Computed values

r2SCAN+rVV10 run on MnSn3O8 (Pmmm) finished: formation energy = -1.94 eV per atom
r²SCAN run on Tl6Mo2O9 (Fm-3m) finished: formation energy = -1.41 eV per atom
r2SCAN+rVV10 run on KCu9 (P-3) finished: formation energy = 0.08 eV per atom
r2SCAN+rVV10 run on Rb13Ag2P5 (P-3m1) finished: formation energy = -0.34 eV per atom
r2SCAN+rVV10 run on Ba2Sn2Bi (Cmmm) finished: formation energy = -0.84 eV per atom
r²SCAN run on Ti5Ta3N8 (Im-3m) finished: formation energy = -1.61 eV per atom
r²SCAN run on Ba3ZnO (Pnma) finished: formation energy = -1.17 eV per atom
HSE run on Li2CuPO4 (Pmn21) finished: formation energy = -2.09 eV per atom
r2SCAN+rVV10 run on InAsO4 (Pbcn) finished: formation energy = -1.67 eV per atom [expt.: InAsO4 (phase not stated): formation enthalpy = -233.8 kcal/mol (298 K)]
r²SCAN run on AgNiO2 (C2/m) finished: formation energy = -0.74 eV per atom
r2SCAN+rVV10 run on Ba4Sr12LaAsS16 (I4/m) finished: formation energy = -2.41 eV per atom
HSE run on La2W2O9 (P-1) finished: formation energy = -2.84 eV per atom [expt.: formation enthalpy = -3707 kJ/mol]
r²SCAN run on AcRuSi (P4/nmm) finished: formation energy = -0.77 eV per atom
r²SCAN run on SrFeIr3In2Ge4 (Cm) finished: formation energy = -0.41 eV per atom
r2SCAN+rVV10 run on CdBe3Se4 (Pna21) finished: formation energy = -0.86 eV per atom
r²SCAN run on Ta4SbS (P4mm) finished: formation energy = -0.42 eV per atom
HSE run on Li3Cu2Al5Se4S6 (C222) finished: formation energy = -1.16 eV per atom
r2SCAN+rVV10 run on Al2AsP (Pna21) finished: formation energy = -0.66 eV per atom
r2SCAN+rVV10 run on K2SnO3 (Pnma) finished: formation energy = -1.83 eV per atom
r2SCAN+rVV10 run on AlP6N11 (C2/m) finished: formation energy = -0.65 eV per atom
r²SCAN run on LiRhCdSn (F-43m) finished: formation energy = -0.41 eV per atom
r²SCAN run on TiAg2Au (P4/nmm) finished: formation energy = -0.19 eV per atom
r2SCAN+U run on Al2VO4 (P4122) finished: formation energy = -3.03 eV per atom
r²SCAN run on KGaF4 (Pnma) finished: formation energy = -3.03 eV per atom